Computed values

Q: What does SevenNet-0 (machine-learned potential) give for a (001)-oriented surface of NaLuO2 (#141) (5.0 Å thick film)?
A: The surface energy is 0.9 J/m2.

Q: What does r2SCAN give for a (110)-oriented surface of MnNiAs (#216) (8.0 Å thick film) (remark: doubtful: it includes the strain energy of another functional's geometry)?
A: The surface energy is 1.4 J/m2.

Q: What does PBEsol give for a (110)-oriented surface of rutile ZnF2 (6.8 Å thick film) (remark: doubtful: it includes the strain energy of another functional's geometry)?
A: The surface energy is 0.4 J/m2.

Task: estimate the PW91 result for a (11-20)-oriented surface of PbSiC2 (#156) (5.1 Å thick film).
Answer: surface energy 0.8 J/m2